| Formula | Symmetry | Functional | Result |
|---|---|---|---|
| RhCo₂Ni₂Al₅ | P4/mmm | DFT-HSE06 | electronic density of states near the Fermi level (within about 0.2 eV) 0.211 states/eV per atom; arithmetic mean of the Voigt and Reuss shear moduli 121.0 GPa; Hill-averaged Young's modulus 299.9 GPa; elastic tensor component C11 330.7 GPa; elastic tensor component C12 118.5 GPa; elastic tensor component C13 130.1 GPa |
| FeCo₄In₅ | P4/mmm | DFT-r2SCAN | theoretical density 9.294 g/cm³; mean nearest-neighbour distance 2.700 angstrom; lattice constant a 3.105 angstrom; cell length c 16.04 angstrom; ⟨d⟩ from the In site to its 8 NNs 2.720 angstrom |